Computed values

We ran DFT (PBEsol) on Ge4RuP4 [P1] (remark: without LO-TO splitting) and found that its maximum zone-center phonon frequency (no LO-TO splitting) is 416 cm⁻¹.

We ran mBEEF on the potassium sodium phosphide K₂NaP [F4̄3m] and found that its heat of formation is -0.31 eV per atom.

When the niobium molybdenum sulfide NbMoS₄ [Amm2] is calculated with rVV10 (remark: without LO-TO splitting), the maximum zone-center phonon frequency (no LO-TO splitting) is 375 cm⁻¹.

When CsYIn₂Br₅Cl [P1] is calculated with DFT (PBEsol), the computed band gap is 2.81 eV.

When Ga3AlP2Sb2 [R3m] is calculated with PET-OMat-S (machine-learned potential), the elastic constant C44 is 30.12 GPa, the isotropic Poisson ratio (VRH) is 0.259, the empirically predicted hardness H_V is 4.825 GPa, the polycrystalline longitudinal elastic wave velocity v_l is 4.707 km/s, the transverse sound velocity v_t of the polycrystalline aggregate is 2.686 km/s and the Debye temperature Θ_D from the average sound velocity is 302.4 K.

When CrGa4 [Im-3m] is calculated with HSE06 hybrid DFT, the mean atomic volume is 17.6 Å^3/atom.

When BaSr₂Al₂MoO₉ [P3̄m1] is calculated with PET-MAD-S 1.6+D3(BJ) (machine-learned potential), the elastic constant C44 is 82.04 GPa, the highest phonon frequency at q = 0 for the cell used in the calculation is 799.3 cm⁻¹, the ΔH_mix relative to Sr₃Al₂MoO₉ (P3̄m1) and Ba₃Al₂MoO₉ (P3̄m1) is 11.44 meV/atom, the isotropic Poisson ratio (VRH) is 0.245, the polycrystalline longitudinal elastic wave velocity v_l is 7.203 km/s and the transverse sound velocity v_t of the polycrystalline aggregate is 4.184 km/s.

We ran r2SCAN meta-GGA on the Ti-W-Pd compound Ti₃WPd₂ [Cmmm] (under an applied pressure of 3 GPa) and found that its DOS near E_F (about ±0.2 eV) is 0.893 states/eV per atom.